| Formula | Space group | System | Functional | Result |
|---|---|---|---|---|
| NaPrPtSn | F-43m | - | r2SCAN meta-GGA | volume 22 Å³ per atom |
| cubic F6 Li1 Lu1 Tl2 | Fm3̄m | compare: mixture | RPBE against the same mixture | energy in RPBE above the mixture of its competing phases 21 meV per atom |